DFT results

* O₃ReS₆W₂ in Cmmm: DFT (LDA) calculated band gap E_g 0.0 eV
* HfLiO₆ScZr in I-4: DFT-PBE cell volume per atom 13 Å³ per atom
* CuBiOTe in P4/nmm, -1% biaxial strain in the (001) plane: MS2 E_strain 2.049 meV per atom, average in-plane normal stress (+ tensile, − compressive) -1.503 GPa
* Ta2ZnGe in Pmmm: DFT-PBE cell volume per atom 16 Å³ per atom